Simulation summary

Q: What does binary-encounter-Bethe (BEB) theory on G0W0 levels//ωB97X-D3(BJ) give for gaseous PbOF2 (name: difluorooxolead) (remark: not checked against measurements; too low, as an outer core shell is left out)?
A: The total electron ionization cross section at 100 eV is 7.48 Å², the total electron ionization cross section at 200 eV is 6.50 Å², the total electron ionization cross section at 500 eV is 4.12 Å² and the total electron ionization cross section at 1000 eV is 2.58 Å².

Task: estimate the binary-encounter-Bethe (BEB) theory on G0W0 levels//ωB97X-D3(BJ) result for gaseous Ta(O)Me3 (name: trimethyloxotantalum) (remark: not checked against measurements).
Answer: total electron ionization cross section at 100 eV 16.0 Å², total electron ionization cross section at 200 eV 12.7 Å², total electron ionization cross section at 500 eV 7.46 Å² and total electron ionization cross section at 1000 eV 4.53 Å²

Q: What does binary-encounter-Bethe (BEB) theory on G0W0 levels//ωB97X-D3(BJ) give for gaseous BH3(NHMe2) (name: (dimethylamine)trihydridoboron) (remark: not checked against measurements)?
A: The total electron ionization cross section at 100 eV is 11.5 Å², the total electron ionization cross section at 200 eV is 8.98 Å², the total electron ionization cross section at 500 eV is 5.21 Å² and the total electron ionization cross section at 1000 eV is 3.15 Å².

Q: What does binary-encounter-Bethe (BEB) theory on G0W0 levels//ωB97X-D3(BJ) give for gaseous [InBr3]2 (name: indium tribromide dimer) (remark: not checked against measurements)?
A: The total electron ionization cross section at 100 eV is 30.0 Å², the total electron ionization cross section at 200 eV is 23.2 Å², the total electron ionization cross section at 500 eV is 13.5 Å² and the total electron ionization cross section at 1000 eV is 8.18 Å².

Q: What does binary-encounter-Bethe (BEB) theory on G0W0 levels//ωB97X-D3(BJ) give for gaseous GeMe3(O2CH) (name: (formato)trimethylgermane) (remark: not checked against measurements)?
A: The total electron ionization cross section at 100 eV is 17.5 Å², the total electron ionization cross section at 200 eV is 14.1 Å², the total electron ionization cross section at 500 eV is 8.34 Å² and the total electron ionization cross section at 1000 eV is 5.07 Å².

Task: estimate the binary-encounter-Bethe (BEB) theory on G0W0 levels//ωB97X-D3(BJ) result for gaseous As(CF3)3 (name: tris(trifluoromethyl)arsine) (remark: not checked against measurements).
Answer: total electron ionization cross section at 100 eV 17.6 Å², total electron ionization cross section at 200 eV 16.1 Å², total electron ionization cross section at 500 eV 10.7 Å² and total electron ionization cross section at 1000 eV 6.79 Å²

Q: What does binary-encounter-Bethe (BEB) theory on G0W0 levels//ωB97X-D3(BJ) give for gaseous SiHClBr2 (name: dibromochlorosilane) (remark: not checked against measurements)?
A: The total electron ionization cross section at 100 eV is 13.9 Å², the total electron ionization cross section at 200 eV is 10.4 Å², the total electron ionization cross section at 500 eV is 5.82 Å² and the total electron ionization cross section at 1000 eV is 3.46 Å².

Task: estimate the binary-encounter-Bethe (BEB) theory on G0W0 levels//ωB97X-D3(BJ) result for gaseous PCl3 (name: phosphorus trichloride) (remark: not checked against measurements).
Answer: total electron ionization cross section at 100 eV 12.7 Å², total electron ionization cross section at 200 eV 9.71 Å², total electron ionization cross section at 500 eV 5.50 Å² and total electron ionization cross section at 1000 eV 3.28 Å²